At the r²SCAN with HSE06 band edges level, an interstitial H atom in HfTi3O8 (P-1, No. 2) shows an E_ZPL (hole capture, initial charge 0) of 3.55 eV, a relaxation energy for hole capture in charge state 0 of 0.55 eV, an avg. phonon energy (h⁺ capture at q = 0) of 80 meV, a HR factor S, lower limit (h⁺ capture, charge state 0) of 6.9, a crossing-point barrier for nonradiative multiphonon hole capture by the center in charge state 0 of 4.06 eV and a luminescence band maximum for radiative capture of a hole by the defect with charge 0 of 3.00 eV.